{"compound": "2H delafossite copper aluminum dioxide", "method": "r²SCAN", "a [Å]": 2.843, "c-axis lattice parameter [Å]": 11.31, "mass density [g cm⁻³]": 5.138, "average nearest-neighbor distance [Å]": 1.875, "mean bond length at the Cu site for 2-fold coordination [Å]": 1.866, "measured": "a = 2.863, c = 11.314 Å (delafossite, 2H); CuAlO2 (delafossite, R-3m): density = 5.06 g/cm³"}
{"compound": "TaPt", "space_group": "Cmcm", "method": "r²SCAN", "a [Å]": 2.802, "unit-cell parameter b [Å]": 10.37, "c-axis lattice parameter [Å]": 4.572, "mass density [g cm⁻³]": 18.81, "average nearest-neighbor distance [Å]": 2.723}
{"compound": "Si2CSn", "space_group": "Fmm2", "method": "r²SCAN", "a [Å]": 3.677, "unit-cell parameter b [Å]": 8.957, "c-axis lattice parameter [Å]": 9.069, "mass density [g cm⁻³]": 4.156, "average nearest-neighbor distance [Å]": 1.994, "mean bond length at the Sn site for 2-fold coordination [Å]": 2.222}
{"compound": "Sn2Au2Ba", "space_group": "P21/m", "method": "r²SCAN", "a [Å]": 4.880, "unit-cell parameter b [Å]": 4.825, "c-axis lattice parameter [Å]": 11.18, "mass density [g cm⁻³]": 9.699, "average nearest-neighbor distance [Å]": 2.921, "angle β between the conventional lattice vectors a and c [deg]": 91.14}
{"compound": "CaYIr2Ga", "space_group": "Imm2", "method": "r²SCAN", "a [Å]": 4.041, "unit-cell parameter b [Å]": 5.768, "c-axis lattice parameter [Å]": 8.648, "mass density [g cm⁻³]": 9.606, "average nearest-neighbor distance [Å]": 2.717, "shortest Ir–X distance (X in the first shell) [Å]": 2.550}
{"compound": "TiSTe", "space_group": "P-3m1", "method": "r2SCAN+rVV10", "a [Å]": 3.561, "c-axis lattice parameter [Å]": 12.50, "mass density [g cm⁻³]": 5.020, "average nearest-neighbor distance [Å]": 2.598, "shortest S–X distance (X in the first shell) [Å]": 2.461, "first-shell S bond distance (max.) [Å]": 2.461}
{"compound": "AlGa2PAs2", "space_group": "Cm", "method": "r²SCAN", "a [Å]": 13.13, "unit-cell parameter b [Å]": 3.959, "c-axis lattice parameter [Å]": 5.599, "mass density [g cm⁻³]": 4.379, "average nearest-neighbor distance [Å]": 2.396, "angle β between the conventional lattice vectors a and c [deg]": 115.2}
{"compound": "CdZnGe2Bi4", "space_group": "I-4", "system": "-3% isotropic strain within the (001) plane", "method": "r²SCAN", "a [Å]": 6.275, "c-axis lattice parameter [Å]": 13.15, "mass density [g cm⁻³]": 7.432, "average nearest-neighbor distance [Å]": 2.734, "shortest Bi–X distance (X in the first shell) [Å]": 2.705, "first-shell Bi bond distance (max.) [Å]": 2.842}